First-principles data

PW91 run on rhombohedral CdCrSSe (space group R3m, #160) finished: total magnetic moment per atom = 0.00 μ_B/atom
DFT (PBEsol) run on hexagonal zirconium nitride (ZrN) (space group P6_3/mmc, #194) finished: cell parameter a = 3.169 Å, lattice parameter c = 5.649 Å, ρ = 7.113 g cm⁻³, average nearest-neighbour interatomic distance = 2.311 Å, minimum distance from N to its nearest neighbors = 2.311 Å, longest N bond length in the first coordination shell = 2.311 Å [measured: ZrN (rocksalt, Fm-3m): density 7.3 g/cm³ (X-ray density)]